According to r²SCAN, S-site O in molybdenite (MoS2) (P63/mmc, hexagonal) (2H polytype, at the measured lattice, charge 0, C3v symmetry, atom: the defect's O, with 3 Mo as neighbours) has a largest eigenvalue of the on-site force-constant matrix (all other atoms held fixed) of 16.1 eV/Å², an on-site force constant along the intermediate principal axis (all other atoms fixed) of 12.8 eV/Å² and a smallest eigenvalue of the on-site force-constant matrix with all other atoms held fixed of 12.6 eV/Å².
According to harmonic transition-state theory on optB88-vdW//rev-vdW-DF2, the reaction MoCl4* → MoCl3* + Cl* on Mo(110) precovered with 14.3 Al per nm² (1.12 nm² cell) (remark: the same calculation in rev-vdW-DF2 missed its lab check on clean surfaces' barriers; it may split as it lands; may be too fast, as any rise to the separated fragments isn't counted; further bonds break past the saddle) has a log₁₀ of the forward rate constant k_f (s⁻¹) at 200 °C of 8.6, a log₁₀ of the forward rate constant k_f (s⁻¹) at 300 °C of 9.4 and a log₁₀ of the forward rate constant k_f (s⁻¹) at 400 °C of 9.9.
At the HSE06 ΔSCF on r2SCAN+rVV10 geometries level, a C atom (bonded to 3 H and N; one of 2 alike) of intact adsorbed HNMe2 on hydroxylated anatase TiO2(001), with 4.7 terminal OH per nm² (coverage 0.78 per nm²) (remark: not checked against measurements; the real surface's full reconstruction is left out; at best metastable, as a reacted form is lower) shows a C 1s binding-energy shift relative to gas-phase HNMe2 (C bonded to 3 H and N) of -0.13 eV.
According to DD-r2SCAN, Li on Be's site next to Li on Be's site in wurtzite BeO (P63mc) (in its lowest form at each charge) (remark: not checked against measurements) has a lowest diagonal component of the elastic dipole tensor in its principal axes, for charge state +1 and a Fermi level at the valence band edge (positive if it swells the crystal) of 4.5 eV, a median eigenvalue of P_ij for q = +1 and E_F = E_v (positive = lattice expansion) of 22.5 eV and a largest principal value of the elastic dipole tensor in charge state +1 with the Fermi level at the VBM (positive for lattice expansion) of 26.6 eV.
According to RPBE at r2SCAN's lattice, Al-site Mg neighboring Al-site Si in theta-Al2O3 (charge 0, C1 symmetry, local vibrational mode: the only one, mainly a stretch of O-Si) (remark: its lab check passed, but had no case like this; may lie within the host's longitudinal optical band) has a harmonic vibrational frequency of 982 cm-1.
According to rev-vdW-DF2, the reaction HF* → F* + H* on Si-terminated IrSi(011) (axes b < a < c) precovered with 10.2 F per nm² (surface cell area 1.57 nm²) (remark: the layer has a lower arrangement that the search missed; the surface itself rearranges; counts from the reactant's rearranged layer; the search may have missed a lower arrangement of the layer; may include a further rebuilding of the surface) has a F-H bond length in the transition state (breaking bond) of 1.38 angstrom, a ν‡ (magnitude of the imaginary frequency, fixed slab) of 805 cm-1, a q_Bader(ads) at the TS of -0.33 e and a change in forward activation energy on including zero-point energy of -0.14 eV.
According to r2SCAN with HSE06 band edges, Ba-site Mo in rhombohedral BaTiO3 (R3m, rhombohedral) (remark: a charge may not be stable) has a zero-phonon line (ZPL) for hole capture at q = +3 of 2.06 eV, a Franck-Condon shift d_FC for capture of a hole by a center of charge +3 of 0.88 eV, an average phonon energy for hole capture in charge state +3 of 68 meV, a lower bound on the HR factor for hole capture at charge +3 of 12.9, a classical hole capture barrier (q = +3) of 0.39 eV and an emission linewidth at 300 K for hole capture by the +3 charge state of 0.62 eV.
At the r2SCAN+rVV10 level, a shorted Hf0.5Zr0.5O2-based FeCAP (Pca21 phase, (111) orientation) with Rh(111) electrodes (6 cation planes thick, ordered alloy, fcc Rh strained to fit the film, abrupt single-domain model, polarization counted from cubic fluorite, with 1/2 O removed and 1/2 F added for each outermost cation at its top interface, polarized toward the top interface, at the interface that the polarization points away from) (remark: not checked against measurements) shows a density of atomic contacts across the interface between film-side Hf and electrode-side Rh of 15.5 per nm², a smallest interatomic separation between film-side Hf and electrode-side Rh of 2.94 angstrom and an average Hf(film)–Rh(electrode) contact distance of 3.39 angstrom.
At the r²SCAN level, an O atom (bonded to 3 Ga; 3.38 Å from the defect) at an O vacancy holding one H (charge +1; as H on metal; the missing O was bonded to 1 In and 2 Ga; nearest metals Ga at 1.9 Å, Ga at 1.9 Å, In at 2.4 Å, In at 3.4 Å and Ga at 3.5 Å) in amorphous In-Ga oxide (In:Ga = 1:1) (remark: such values missed their lab check; a learned potential made the glass) shows an electric quadrupole coupling constant C_Q of the O-17 nucleus of 5.00 MHz and a quadrupolar asymmetry of 0.58.
According to r2SCAN+rVV10 on r2SCAN geometries, one impact of a neutral 25 eV Ar atom on α-quartz SiO2(0001) with a geminal silanol density of 9.7 nm⁻² (0 K slab, normal-incidence trajectory whose line lies 1.53 Å from O at the top and 1.77 Å from H 0.1 Å under the top, taken at the projectile's force maximum) (remark: not checked against measurements; one trajectory, not a mean) has a PE vs. resting slab + distant projectile of 9.96 eV.
According to RPBE on r2SCAN+rVV10 geometries, one V atom on a substrate-free 1H-MoTe2 single layer with an isolated Te vacancy in the upper atomic plane of Te (remark: not checked against measurements; the top is a crossing of two electronic states; assumes that the spin changes freely; leaving the opening costs more) has an out-of-plane migration barrier through the layer, starting at the deepest site of 2.85 eV.
At the rev-vdW-DF2 level, the band of the Hf-O stretch of OH bonded to Hf and two La (mixed with the skeletal bend at La bonded to eight O; one mode per cell) at the reacting site before the step O-HfCl3* + H2O → O-HfCl2(OH)* + HCl (earlier: HfCl4 binds at O-H and loses Cl as HCl) on hydroxylated hexagonal La2O3(0001) surface with 10.0 OH/nm² (cell area 1.2 nm²) (remark: not checked against measurements; one of several forms of this termination) shows an infrared intensity per cell for polarization perpendicular to the surface of 1.7 km/mol.
According to RPBE, Zn at the Σ5 (210)[001] symmetric tilt grain boundary in bcc W (1.11 solute atoms per nm²) (remark: the same calculation in r2SCAN missed its lab check) has a segregation energy at the most stable site, relative to the most stable site in bulk W (negative = bound) of -1.08 eV.
According to rev-vdW-DF2, SiFI2 on the mixed cobalt/silicon-terminated CoSi2 (110) surface has a minimum bond length from adsorbed-species silicon to surface cobalt of 2.20 angstrom, a shortest silicon-silicon bond from adsorbate to surface of 2.81 angstrom, a minimum bond length from adsorbed-species iodine to surface cobalt of 2.64 angstrom, an intra-adsorbate F–Si bond length of 1.61 angstrom and a maximum Si–I bond distance in the adsorbate of 2.72 angstrom.
At the rev-vdW-DF2 level, the reaction C2H2* → 2 CH* on Sc/Si-terminated ScSi(010) (axes c < a < b) shows a C–C distance at the transition state (breaking bond) of 2.27 angstrom, a ν‡ (magnitude of the imaginary frequency, fixed slab) of 377 cm-1, a q_Bader(ads) at the TS of -2.72 e and a change in forward activation energy on including zero-point energy of -0.14 eV.
According to r²SCAN, C_{i} migration in sinoite (Si2N2O) (path: the lowest for long-range travel, charge 0) (remark: a rival form or path lies close; not checked against measurements) has a lowest principal value of the migration dipole tensor, P_saddle − ⟨P_ground⟩ with the ground state averaged over its orientations (positive when it dilates the lattice) of -2.5 eV, an intermediate principal component of the activation elastic dipole, saddle point minus orientation-averaged ground state (positive if it expands the crystal) of 1.4 eV and a ΔP_max, largest principal elastic dipole of the transition state after subtracting the orientation-averaged ground-state dipole (positive for dilatation of the crystal) of 10.0 eV.
According to r2SCAN + transition-state theory, hydrogen interstitial defect in amorphous In-Ga-Sn oxide of metal composition In:Ga:Sn = 4:1:1 (155-atom supercell, sample 3) (remark: a learned potential made the glass; not checked against measurements) has a H/D isotope effect on diffusivity (D_H/D_D) at 100 °C of 1.3, a H/D isotope effect on diffusivity (D_H/D_D) at 200 °C of 1.3, a H/D isotope effect on diffusivity (D_H/D_D) at 300 °C of 1.4 and a H/D isotope effect on diffusivity (D_H/D_D) at 400 °C of 1.4.
According to PBEsol ΔSCF on r2SCAN geometries, a substitutional Bi impurity neighboring a substitutional Se impurity in diamond cubic Si (Fd-3m, cubic) (charge +1, atom: Si with 3 Si at 2.35 Å and 1 Se at 2.41 Å, 2.4 Å from the defect) (remark: such values missed their lab check; one k-point can split like atoms by about 0.3 eV; the frozen core may make Si's shifts 10 to 20% too large) has a Si 2p core-level shift relative to the perfect crystal of 0.87 eV.
According to r²SCAN, a substitutional Bi impurity neighboring a substitutional Si impurity in alpha-Ge (at the measured lattice, charge +1, C3v symmetry, local vibrational mode: the highest of 2, 2-fold degenerate) has an isotopic shift Δν in the harmonic approximation (³⁰Si relative to ²⁸Si at the Si atom of the defect) of -10.5 cm-1.
At the HSE06 on r2SCAN+rVV10 geometries level, polar o-ZrO2 co-doped on the cation sublattice with La (6.25%) and Mo (3.12%) (fully relaxed, one Zr29La2MoO64 SQS, lowest unconstrained polarization switching pathway found for 32 f.u.) shows a theoretical E_g (at the transition state) of 3.68 eV.
At the RPBE on r2SCAN geometries level, zinc in place of an zirconium atom in amorphous Zr41Si11N48 (sample mean, one value per site) (remark: not checked against measurements; a learned potential made the glass; some hops don't start from their lowest state; some hops differ from the host atom's; only 2 sites gave a value; sites were chosen for an easy hop of the host's atom) shows a vacancy binding energy, E_b, with a neighbouring Zr vacancy (positive if attractive) of -0.60 eV.
At the r2SCAN ΔSCF on r2SCAN+rVV10 geometries level, an O atom (bonded to 2 Si and Ti of the surface) of reacted W(CO)6 (split into C6O5W (on Si and Ti) and O (on Si and Ti)) on TiSi2(001) (Strukturbericht C54, clean surface) (areal coverage of 0.64 per square nanometer) (remark: its lab check passed, but had no case like this; the thin slab distorts; the surface is metastable, as it has a lower form; other products may be lower) shows an O 1s core-level binding energy relative to E_F (calibrated against one experimental peak) of 531.31 eV.
At the RPBE//r2SCAN+rVV10 level, the reaction Mg* + 2 F* + 2 HCl(g) → Mg vacancy + MgCl2(g) + 2 HF(g) at a top Mg atom (originally bonded to 3 O and 3 F) on fluorinated MgO(111), with 13.1 F per nm² (1.22 nm² surface cell) (remark: r2SCAN+rVV10 missed its lab check on which materials etch) shows a net reaction energy per atom removed of 4.75 eV.
According to rev-vdW-DF2, the reaction Ir(acac)3(g) + 11 HCOOH(g) → Ir(s) + 2 CO2(g) + 24 CO(g) + 43/2 H2(g) (acac: acetylacetonate) (remark: this method missed its lab check, putting depositions too far uphill) has an electronic energy of reaction of 31.08 eV, a free energy of reaction, ΔG_r, at 200 °C and a partial pressure of 1 bar for each gas of 1.85 eV, a free energy of reaction, ΔG_r, at 300 °C and a partial pressure of 1 bar for each gas of -3.05 eV and a free energy of reaction, ΔG_r, at 400 °C and a partial pressure of 1 bar for each gas of -7.99 eV.